HSE06 (relaxed in HSE06) gives interstitial O₂ in low-density a-InGaZnO₄ (5.24 g/cm³) (mean of void-adjacent sites) (remark: a learned potential made the glass; not checked against measurements, and a related check on crystals missed) a transition level below conduction band (0/-2) of 0.38 eV.